Computed values

Formula  Space group  Case  Method  Remark  VBM depth below vacuum (semi-local functional) [eV]  Depth of the conduction band minimum below the vacuum level in semilocal DFT [eV]
ordered Mg0.5Zn0.5S  Pna2_1, no. 33  (010)-oriented surface, atoms: as cut  r2SCAN+rVV10  -  5.61  2.13
La3AlO6  Cmc2_1, no. 36  (010)-oriented surface  r2SCAN+rVV10  -  5.69  1.00
LuOI  P4/nmm, no. 129  (100)-oriented surface, atoms: as cut  r2SCAN+rVV10  -  5.03  1.39
SrGe7N10  Pc, no. 7  (010)-oriented surface, atoms: as cut  r2SCAN+rVV10  -  4.56  1.75
MgHgSi2P4  I-4, no. 82  (110)-oriented surface, against: GaP  r2SCAN+rVV10  from the mean of two faces 0.4 eV apart  5.68  3.92
Cs2SiAs2  Ibam, no. 72  (010)-oriented surface, atoms: as cut  r2SCAN+rVV10  -  2.24  0.87
Li2CaGeO4  I-42m, no. 121  (001)-oriented surface  DFT-r2SCAN  -  5.34  0.26
hexagonal Y2O2S  -  (0001)-oriented surface  r2SCAN+rVV10  -  5.67  2.25
Hg3TeI4  I-4m2, no. 119  (001)-oriented surface  r2SCAN+rVV10  -  6.04  5.15
ZnSb4(NH3)6S7  P-1  (001) surface, atoms: as cut  r2SCAN+rVV10  -  5.79  3.74
AgIn3P2Te2  P-4m2, no. 115  (114)-oriented surface  r2SCAN+rVV10  -  4.98  4.65
CuGaTeS  I2_12_12_1, no. 24  (101)-oriented surface  r2SCAN+rVV10  from the mean of two faces 0.4 eV apart  5.06  4.37
cubic Mg2Ge  -  (111)-oriented surface  r2SCAN+rVV10  -  3.27  2.87
Sc2MoO6  P321, no. 150  (10-12)-oriented surface, against: water  r2SCAN+rVV10  -  8.22  5.54
Ca3Al3N5  P-1  (001) surface  DFT-r2SCAN  -  5.19  2.00
MgGa2SiN4  Pmn2_1, no. 31  (210)-oriented surface  DFT-r2SCAN  -  6.12  2.53